Simulation summary

When imidazole adsorbed on dried amorphous SiO2, with strained, exposed Si and 1.4 free OH per nm² (intact molecule, surface coverage 0.69 nm^-2) is calculated with r²SCAN+rVV10 (remark: one small patch, and a learned potential made the glass; the surface is metastable, as it has a lower form), the Q_Bader(adsorbate), net is 0.07 e and the adsorption-induced vacuum level shift is -1.58 eV.
When a vacancy of Ga in wurtzite GaN (P63mc) (charge -2, spin 1/2, about Cs symmetry, nucleus: Ga with 4 N at 1.94 to 1.96 Å, 4.74 Å from the atom with the most spin, mean of 2 alike) is calculated with PBEsol on HSE06 geometries, the ⁶⁹Ga quadrupolar coupling constant CQ is 3.09 MHz and the spin-up minus spin-down electron count in the atom's Voronoi cell is 0.003 electrons.
When Ni-doped, O-deficient tetragonal Hf₀.₅Zr₀.₅O₂ (P42/nmc) with Ni on 6.25% of cation sites and compensating vacancies on 3.12% of O sites (fully relaxed, single Hf₁₅Zr₁₅Ni₂O₆₂ SQS) is calculated with r²SCAN+rVV10 (remark: this method missed its lab check; the tetragonal cell is distorted, and is tetragonal only on average), the mean strain-clamped static permittivity, electronic plus ionic is 37.0, the smallest eigenvalue of the static εr tensor at zero strain change is 19.6, the intermediate principal component of the static permittivity tensor (clamped) is 37.0 and the largest principal static relative permittivity ε^S is 54.5.
We ran HSE06 on r²SCAN+rVV10 geometries on cubic zinc-blende Al₀.₇₅Sc₀.₂₅N with 16.7% of the cations substituted by Ga (fully relaxed, single Al₂₈Sc₁₂Ga₈N₄₈ SQS) (remark: not checked against measurements) and found that its valence band offset relative to the wurtzite phase (anion-aligned) is -0.19 eV and its lowest unoccupied level relative to that of the wurtzite phase, aligned at the anions is -0.79 eV.
When the band of the Si-Sn stretch of SnH3 bonded to Si (mixed with the motion of the slab's own bonds; one mode per cell) at the reacting site after the step SnH4(g) → SnH3* + H* (at the two atoms of one dimer (bare Si and bare Si)) on clean, 2×1-reconstructed (001) face of silicon (in-plane cell area of 2.4 nm²) is calculated with rev-vdW-DF2 (remark: not checked against measurements; the product may have lower forms; less sure, as it couples to atoms that were held), the surface-normal component of the infrared intensity per cell is 0.3 km/mol.
We ran DD-r²SCAN on a C–C defect pair (CO–CO) in monoclinic HfO₂ (No. 14) (lowest-energy configuration for each charge state) (remark: not checked against measurements) and found that its relaxation volume (charge state +1, electron reservoir at the VBM) is 1.8 Å^3 and its defect relaxation volume in charge state +1 at EF = E_CBM is 3.1 Å^3.
When a Se dopant on an O site (SeO) in ZnGaInO₄ (No. 10) (Ga and Zn ordered in rows, charge +1, spin 1/2, on the O site with 2 Ga and 2 Zn at a mean 2.03 Å, about Cs symmetry, nucleus: Ga with 3 O at 1.81 to 1.88 Å and 1 Se at 2.33 Å, 2.33 Å from the atom with the most spin, mean of 2 alike) is calculated with HSE06 (remark: this charge is never the stable one; the isotropic part lacks core polarization), the ⁶⁹Ga principal hyperfine coupling constant (smallest in magnitude) is -39.2 MHz, the intermediate-magnitude principal value of the ⁶⁹Ga hyperfine tensor is -39.9 MHz and the principal value of A(⁶⁹Ga) with the greatest magnitude is -43.2 MHz.
We ran PBEsol + Landauer transport on P at the Σ3 (112)[1-10] symmetric tilt grain boundary (coherent twin) in bcc Mo (substituting for Mo, 8.22 solute atoms per nm²) (remark: the same calculation in r2SCAN missed its lab check on pure metals' clean boundaries; the solute changed the boundary's structure; may not be converged) and found that its excess specific resistance relative to the clean boundary is 0.457 fΩ m², its resistance-area product is 1.11 fΩ m², its mean electron reflectance is 57.8 % and its Landauer G/A is 0.5230 ×10¹⁵ S/m².
When BH2OC(CH3)(CHC(CH3)(O)) adsorbed on Rh(111) is calculated with rev-vdW-DF2 (remark: some starts fell apart, so it may be short-lived), the longest O–C bond in the adsorbed species is 1.45 Å and the d_max(C-C) within the adsorbate is 1.51 Å.
When the ligand transfer F* + SiCl2(CH3)2 → Cl* + SiFCl(CH3)2, which hands Cl to a top Al atom (originally bonded to 2 O and 2 F) on fluorinated α-Al₂O₃(0001) with 10.2 F/nm² (surface area of 1.37 nm² per cell) is calculated with ωB97M-V//r²SCAN+rVV10 (remark: r2SCAN+rVV10 missed its lab check on barriers; the starting site has a lower form), the Ea from the adsorbed state is 0.53 eV, the TS energy relative to separated reactants is -0.18 eV, the energy barrier of the back reaction from the adsorbed products is 0.61 eV and the maximum energy climb along the path through desorption, from any state to a later one is 0.53 eV.
We ran PBEsol + Landauer transport on Sn substituting for Ni at the Σ3 (112)[1-10] symmetric tilt grain boundary in CsCl-type NiAl (1.24 solute atoms per nm²) (remark: the same calculation in r2SCAN missed its lab check on pure metals' clean boundaries; may not be converged) and found that its excess specific resistance relative to the clean boundary is 0.058 fΩ m², its resistance-area product is 0.339 fΩ m², its mean electron reflectance is 26.2 % and its Landauer G/A is 0.7748 ×10¹⁵ S/m².
We ran transition-state theory on r²SCAN+rVV10 on the reaction SiH3(NiPr2) → SiH2(NiPr2)* + H* (SiH3(NiPr2) = (diisopropylamino)silane) at a full inhibitor layer of butanethiol (bound by BuSH → C4H9S* + ½ H2; 5.7 per nm²), less one molecule per cell, on Ru(0001) (clean surface) (A = 1.57 nm², P = 10 Pa) (remark: not checked against measurements; from a constrained structure, not a true saddle; other bonds change too; the top may be a constrained point on the way into the layer; with estimated vibrations) and found that its log10 of the net rate per site in s⁻¹ at 150 °C, for this reaction in the absence of competing ones is -7.8, its log10 of the net rate per site in s⁻¹ at 250 °C, for this reaction in the absence of competing ones is -6.6 and its log10 of the net rate per site in s⁻¹ at 350 °C, for this reaction in the absence of competing ones is -5.8.
When a shorted capacitor of polar (Pca21) Hf0.5Zr0.5O2 (001) between Hf-ended HfN(111) electrodes (8 cation planes thick, ordered alloy, rock-salt HfN strained to fit the film, abrupt single-domain model, polarization counted from cubic fluorite) is calculated with PBEsol with a finer k-mesh on r²SCAN+rVV10 geometries (remark: the same calculation in HSE06 missed its lab check; the electrode is strained by up to 5.3%; the film became distorted at an interface), the φBn at the interface where P points from the electrode into the film is 0.73 eV, the electron barrier Φe at the interface with positive bound polarization charge is 0.45 eV, the Φp (P pointing away from the interface) is 3.29 eV and the hole Schottky barrier height with polarization pointing toward the interface is 3.57 eV.
When the reaction benzotriazole → C6H4N3* + H* (by N-H scission, opening one of the surface's Si-N bonds) on amorphous Si3N4 with 4.3 NH2 and 4.3 NH per nm² (1.16 nm² cell, gas at 10 Pa) is calculated with transition-state theory on HSE06-D3(BJ)//r²SCAN+rVV10 (remark: r2SCAN+rVV10 missed its lab check on sticking probabilities; its edge-sharing tetrahedra may be unusually reactive; one patch of a glass that a learned potential made; the slab has a lower form; with estimated vibrations), the log10[k(250 °C)/s⁻¹] for the adsorbed precursor state reacting is 8.4.
When polar orthorhombic HfO₂ (space group 29) with cation-site Be at 3.12% and compensating O vacancies on 1.56% of the O sublattice ((111) thin film under +2% epitaxial strain, equal biaxial, one Hf₃₁BeO₆₃ SQS supercell, single-domain, Cartesian 1 along the longest lattice vector of the polar cell, 3 along +P with fluorite as the zero of polarization) is calculated with LDA (remark: not checked against measurements), the e33 is -1.71 C m⁻², the e31 is -1.83 C m⁻², the e32 is -1.52 C m⁻², the e15 is -0.15 C m⁻² and the e24 is 0.66 C m⁻².
We ran ωB97X-D3(BJ) on the reactant complex of the gas-phase reaction MoOF4 + Si(NH2)4 → MoO(NHSi(NH2)3)F3 + HF (singlet; second reactant: a molecular model of an amino group; surface modeled: silicon nitride) and found that its distance between the H and F atoms that become bonded in the reaction is 2.52 Å and its MBO of the H–F bond that forms in the reaction is 0.00.
We ran RPBE//rev-vdW-DF2 on the surface step Al(CH₃)₃F* + RhF₅* → Al(CH₃)₂F* + Rh(CH₃)F₅* on the Al/Rh-terminated (110) face of RhAl (remark: only an estimate, as no saddle converged; further bonds break past the saddle) and found that its energy barrier measured from the isolated adsorbed reactants is 1.72 eV.
When a single Co adatom on monolayer h-BN (unreacted with the surface) is calculated with PBEsol (remark: the same calculation in r2SCAN+rVV10 missed its lab check), the binding energy relative to the free atom (positive = bound) is 0.90 eV.
We ran B2GP-PLYP-D3(BJ)//ωB97X-D3(BJ) on the gas-phase dissociative electron attachment e⁻ + Hf(NMe2)2 → Hf(NMe2) + NMe2⁻ (remark: not checked against measurements) and found that its thermodynamic threshold (T = 0 K) is 3.55 eV.
We ran LDA on monoclinic P21/c ZrO₂ with 6.25% cation-site Mn doping and 3.12% of O sites vacant for charge compensation (fully relaxed, single Zr₃₀Mn₂O₆₂ SQS) (remark: not checked against measurements) and found that its shortest cell edge in the pseudocubic setting is 5.096 Å, its intermediate pseudocubic lattice parameter is 5.164 Å and its longest pseudocubic lattice constant is 5.248 Å.
When the first intermediate in the aqueous cleavage of the Mo-O bond of MoO2(OH)-OMoO2OH (a cluster model of MoO3) by acetic acid (3 further explicit waters, etchant at 1 mol/L, a path on which the metal first binds the new group; at this point: with the bond whole and a new group other than water on the metal) is calculated with B3LYP-D4/C-PCM, the molybdenum–oxygen separation along the bond to the leaving group is 1.971 Å.
When the gas-phase reaction WCl5(py) → WCl5 + pyridine (py: pyridine) is calculated with a collision-limit estimate on PBE0-D3(BJ) (remark: not checked against measurements; spin-orbit coupling is treated only roughly), the log10 of an upper bound on the high-pressure rate constant in s⁻¹ at 200 °C is 5.4, the log10 of an upper bound on the high-pressure rate constant in s⁻¹ at 300 °C is 7.7 and the log10 of an upper bound on the high-pressure rate constant in s⁻¹ at 400 °C is 9.3.
When the reaction TaF(NH₂)(g) + e⁻ → Ta(NH₂)⁺(g) + F⁻(g) + e⁻ is calculated with r²SCAN-D4//ωB97X-D3(BJ) (remark: not checked against measurements; a ground state's spin is unsure), the thermodynamic threshold (T = 0 K) is 10.14 eV.
We ran scalar-relativistic r²SCAN on the Li + Y system (two neutral atoms in free space) (lowest-energy spin-unrestricted solution found) and found that its excess of α over β electrons at an interatomic distance of 1.4 Å is 2, its excess of α over β electrons at an interatomic distance of 1.5 Å is 2, its excess of α over β electrons at an interatomic distance of 1.6 Å is 2 and its excess of α over β electrons at an interatomic distance of 1.8 Å is 2.